Calculated properties

crystal  space group  system  theory  remark  result
wurtzite AlN with 16.7% Sc on the cation sublattice  -  σ = 0, single SQS configuration, Al40Sc8N48  DFT (r2SCAN)  the same calculation in r2SCAN+rVV10 missed its lab check  high-frequency relative permittivity ε∞ perpendicular to c 4.58; ε∞,∥ 4.79
Si  -  Mn interstitial, charge +1, spin 2, about C3v symmetry, nucleus: Si with 4 Si at 2.35 to 2.36 Å, 4.75 Å from the atom with the most spin  PBEsol on HSE06 geometries  the isotropic part lacks core polarization  ²⁹Si isotropic hyperfine coupling constant 2.29 MHz; anisotropic ²⁹Si hyperfine constant b (A∥ = a + 2b) -0.29 MHz
interstitial Li in amorphous Ti37Al27C36  -  initially placed in the largest voids and relaxed, averaged over sites  DFT (r2SCAN)  not checked against measurements; a learned potential made the glass  solution energy relative to bulk Li 0.17 eV
quartz (SiO2)  P3221  Ga dopant on a Si site, charge +1, spin 1, about C1 symmetry, nucleus: Si with 4 O at 1.58 to 1.69 Å, 1.69 Å from the atom with the most spin, the lower in isotropic coupling's size of 2 such  r2SCAN on HSE06 geometries  HSE06, which gave the structure, may spread the hole too far  N↑ − N↓ in the atom's Voronoi cell -0.016 electrons
aqueous OH⁻ etch step on SiN_x (cage cluster Si4(NH)6, Si-N bond broken at corner SiH-NH, other corners H-passivated)  -  1 M etchant, 3 more waters treated explicitly, associative channel  LC-ωPBE-D3(BJ)/SMD//B3LYP-D4  this method missed its lab check; the change with temperature is unreliable; ωB97M-V's Si-N barriers are far below those from measured etch rates  log10 of the Eyring rate constant per bond (s⁻¹) at 80 °C and 1 M etchant 3.9
O vacancy at the 180° domain boundary on the (100) plane in polar Pca2₁ HfO2  -  with the tetragonal pattern reversed and the polar layers in register, charge +2, defect at (0.25, 0.75, 0.25) of the non-polar parent's cell, 3-fold O site, one defect per 51 Å² of wall  r2SCAN+rVV10  not checked against measurements; the wall slides freely from some places; the wall is held partway through a step, so it depends on the defects' spacing; uncorrected for its images' field, which can attract the wall  defect binding energy at the domain wall, where positive values favor binding 1.163 eV
amorphous phase of In-Ga-Zn-O with 2:1:2 cation stoichiometry  -  O atom (bonded to 2 In and 2 Zn; 3.20 Å from the defect) at an O vacancy (charge +2; the missing O was bonded to 2 Ga and 1 Zn; nearest metals Zn at 2.1 Å, Ga at 2.3 Å, Ga at 2.8 Å, Zn at 3.1 Å and In at 3.1 Å)  DFT (r2SCAN)  not checked against measurements; a learned potential made the glass; without the cell's charged background, about 0.2 eV higher per unit of positive charge; with the core hole its sign may differ  O 1s binding energy shift without final-state effects, relative to the O average in the defect-free film 0.19 eV; initial-state O 1s core-level shift (CLS) from the same atom's binding energy in the pristine structure -0.15 eV
perovskite-type BaZrO3  -  (110) film coherently strained by -2% in plane, Imma space group  DFT-PBEsol  not checked against measurements  strain energy relative to the unstrained cell 50.2 meV per formula unit; average biaxial stress (+ tensile, − compressive) -5.9 GPa
cubic In2O3  -  Mg interstitial, charge state +2, free-carrier scattering neglected  HSE06 (partly with r2SCAN force constants) + T-matrix and Boltzmann transport  the same calculation in r2SCAN missed its lab check on dopants that give free carriers; the defect's scattering is probably a little low  n_defect for a 10% reduction in κL at 300 K 6.2e+19 cm⁻³
GaN(0001) with 3/4 ML of Cl (1 ML = one per top-layer Ga atom)  -  surface Ga atom (bonded to 3 N and Cl; 2.1 Å below the surface's top heavy atom; one of 12 alike)  r2SCAN ΔSCF on r2SCAN+rVV10 geometries  its lab check passed, but had no case like this; the slab has an unscreened polarization field; the slab's own field lowers the top's lines by roughly 0.2 eV against the substrate's  Ga 2p3/2 relative binding energy (substrate line set to zero) 0.41 eV; initial-state contribution to the Ga 2p3/2 core-level shift relative to the substrate peak 0.24 eV
bare TiSi2 (001) substrate (C54 phase)  -  surface Ti atom (bonded to 7 Si, and to C of the adsorbate; level with the adsorbate-free surface's top heavy atom) beside intact adsorbed SiMe3(NHSiMe3), surface coverage 0.64 nm⁻²  RPBE ΔSCF on r2SCAN+rVV10 geometries  its lab check passed, but had no case like this; the thin slab distorts; the surface is metastable, as it has a lower form; its calibration, in a metal, may not carry over; a bond of the surface opens  Ti 2p3/2 core-level binding energy (CLBE, Fermi-level reference, aligned to one measured peak) 453.91 eV
baddeleyite (ZrO2)  -  Ba dopant on a Zr site  DFT (r2SCAN)  -  Bader charge on Ba for defect charge state q = +2 1.58 e; Bader charge on Ba for defect charge state q = +1 1.57 e; Bader charge on Ba for defect charge state q = -2 1.52 e
(107)[010] symmetric tilt GB in C11b-structured WSi2  -  -  DFT (r2SCAN)  -  largest cavity radius, center to nearest nucleus 2.14 Å
polar Pca2₁ phase of Hf0.5Zr0.5O2 with 18.8 cat.% Sm and compensating vacancies on 4.69% of O sites  -  stress-free, one Hf13Zr13Sm6O61 SQS, monodomain, 1 = long axis, 3 = polarization direction with fluorite as the nonpolar reference  r2SCAN+rVV10  not checked against measurements; the polar phase is strongly distorted; a more distorted form of the stress-free polar phase is lower  second-order elastic constant C11 310 GPa; second-order elastic constant C22 364 GPa; second-order elastic constant C33 350 GPa; second-order elastic constant C23 132 GPa; second-order elastic constant C13 108 GPa; second-order elastic constant C12 133 GPa
the gas-phase reaction ZnClBr → ZnCl + Br  -  -  ωB97M(2)//PBE0-D3(BJ)  -  enthalpy of bond dissociation at 298 K 378.6 kJ/mol
rutile TiO2 with 2 Al for Ti and 1 O vacancy in 8 formula units  -  one quasi-random cell, stress-free, space group Cm  r2SCAN+rVV10  not checked against measurements  mean Ti–X distance (X = bonded atom) 1.921 Å; shortest Ti bond length 1.741 Å; effective coordination number (ECN) of titanium 5.3; largest deviation of Ti from its ideal lattice site 0.33 Å; mean Al–X distance (X = bonded atom) 1.886 Å; shortest Al bond length 1.807 Å
amorphous Al2O3 with 7.2 OH per nm²  -  reaction O-[C3H9Si]* + WCl5 → O-WCl4* + [C3H9Si]Cl at a full inhibitor layer of (dimethylamino)trimethylsilane (bound by SiMe3(NMe2) + H* → SiC3H9* + C2H7N; 2.7 per nm²), less one molecule per cell,, 1.11 nm² cell, gas at 10 Pa  transition-state theory on rev-vdW-DF2//r2SCAN+rVV10  not checked against measurements; one patch of a glass that a learned potential made; the slab has a lower form; with estimated vibrations  log10 of the site-normalised net rate (s⁻¹) at 250 °C, parallel reactions not considered -4.1; log10 of the site-normalised net rate (s⁻¹) at 400 °C, parallel reactions not considered -3.4; log10 of the site-normalised net rate (s⁻¹) at 550 °C, parallel reactions not considered -3.0
amorphous In-Ga oxide (In:Ga = 1:2)  -  O atom (bonded to 2 In and 2 Ga; 3.10 Å from the defect) at an O vacancy (charge +2; the missing O was bonded to 2 In and 1 Ga; nearest metals Ga at 2.1 Å, In at 2.4 Å, In at 2.7 Å, Ga at 3.0 Å and Ga at 3.4 Å)  HSE06 on r2SCAN geometries  such values missed their lab check; a learned potential made the glass  C_Q(¹⁷O) -2.29 MHz
melt-quenched amorphous InGaZnO4 (quench rate 270 K/ps)  -  Ga atom (neighbours O at 1.88, 1.89, 1.93, 1.93 and 2.06 Å; nearest metal Zn at 2.96 Å; 2.49 Å from the defect) at interstitial H (charge +1; as a hydroxyl; nearest metals Ga at 2.3 Å, In at 2.5 Å, Ga at 2.5 Å, Zn at 2.6 Å and Ga at 2.7 Å)  HSE06 on r2SCAN geometries  such values missed their lab check; a learned potential made the glass; the sign means little, as η is near 1  gallium-71 quadrupolar coupling C_Q 16.5 MHz; EFG tensor asymmetry 0.96
a single Ta adatom on bare TiN(111), ending in Ti  -  unreacted with the surface  r2SCAN+rVV10  this method missed its lab check; the program warned about an electronic state; the slab's magnetism may be an artefact  adatom binding energy Eb, free-atom reference (positive = bound) 6.21 eV
O vacancy near the amorphous Al2O3/amorphous In3GaZn2O8 interface  -  1.3 Å into the amorphous In3GaZn2O8 from interface 1, total charge +2, reaction: H in the O vacancy + H on a nearby anion → the vacancy + H2  r2SCAN + harmonic transition-state theory  one path at one site in one model; only H's modes are counted; no tunnelling; not checked against measurements  forward H/D kinetic isotope effect at 125 °C 1.9; forward H/D kinetic isotope effect at 400 °C 1.5; deuterium kinetic isotope effect (kH/kD) for the backward reaction at 125 °C 1.8; deuterium kinetic isotope effect (kH/kD) for the backward reaction at 400 °C 1.8
the reaction RhCp(CO)2* → Rh(CO)2* + (Cp)* on Si-terminated MnP-type RhSi(011) (axes b < a < c)  -  -  RPBE//rev-vdW-DF2  this method puts whole depositions too far uphill  ΔE of reaction with adsorbates at infinite separation -0.89 eV
Bi5 cluster adsorbed on monolayer MoS2  -  most stable configuration found, no reaction with the surface  DFT-PBEsol  the same calculation in r2SCAN+rVV10 missed its lab check  binding energy per atom relative to isolated adatoms (positive = bound) 2.02 eV; energy cost of splitting off one atom as an isolated adatom 1.49 eV; cluster binding energy per atom with respect to atoms in vacuum (> 0 if bound) 2.36 eV; splitting energy into 3-atom + 2-atom adsorbed clusters 2.41 eV
Mo((CH3)3CN)2(N(CH3)2)2 adsorbed on Mo(110) precovered with 4.6 NH per nm²  -  supercell area of 1.75 nm²  rev-vdW-DF2  -  adsorbate net charge from Bader charge analysis -1.65 e; adsorption-induced work function change -0.66 eV; top harmonic vibrational frequency of the adsorbed species 3065 1/cm